vdW-DF-cx gives triclinic ordered LaSe₁.₇₅S₀.₂₅ in P1, #1 (remark: doubtful: it includes the strain energy of another functional's geometry) an energy of mixing from LaSe2 and LaS2 in the P21/c structure of 0.013 meV/atom.